1. SiO2(101) (α-cristobalite, 4.9 single silanols/nm²), band of the bend of OH bonded to Si (mixed with the Si-O stretch of OH bonded to Si; the lower in wavenumber of 2 such; 3 modes per cell) at the reacting site before the step O-H* + SiH3(NiPr2) → O-SiH3* + HNiPr2, 1.6 nm² per periodic cell: r2SCAN+rVV10 (remark: such values missed their lab check in r2SCAN+rVV10) harmonic wavenumber (intensity-weighted mean) 912 cm-1, harmonic wavenumber with D in place of H 779 cm-1
2. diamond cubic Si (Fd-3m), interstitial C next to interstitial O, charge +1, Cs symmetry, local vibrational mode: the 3rd highest of 4: HSE06 at r2SCAN's lattice harmonic wavenumber (64-site cell, one k-point) 744 cm-1
3. β-Si3N4(0001) functionalized with NH2 at 6.0/nm² and NH at 6.0/nm², band of the antisymmetric N-C stretch of CH3 bonded to N (mixed with the skeletal bend at Hf bonded to five N; rock of CH3 bonded to N; 2 modes per cell) at the reacting site after the step N-H* + Hf(NMe2)4 → N-Hf(NMe2)3* + HNMe2, 1.5 nm² per periodic cell: rev-vdW-DF2 (remark: such values missed their lab check in r2SCAN+rVV10; the product may have lower forms) harmonic wavenumber (intensity-weighted mean) 1144 cm-1
4. hydroxylated monoclinic HfO2(-111), with 2.3 terminal OH and 2.3 bridging OH per nm², band of the O-H stretch of hydrogen-bonded OH bonded to two Hf (one mode per cell) at the reacting site after the step O-H* + SiMe3Cl → O-SiMe3* + HCl, 1.3 nm² cell: rev-vdW-DF2 (remark: such values missed their lab check in r2SCAN+rVV10; the product may have lower forms) harmonic wavenumber 3284 cm-1